WSi2O6 (C2/c), (001) surface, 4.8 Å film by r2SCAN -> E_surf 1.46 J/m2
GaBaLiP2 (#12), (001)-oriented surface, 8.3 Å thick by r2SCAN+D3(BJ) -> E_surf 0.66 J/m2
Al2Ga2AsSb3 (#8), (010)-oriented surface, 10.7 Å thick by r2SCAN -> E_surf 0.62 J/m2
Cs3H2F (#71), (001)-oriented surface, 6.5 Å thick by r2SCAN -> E_surf 0.25 J/m2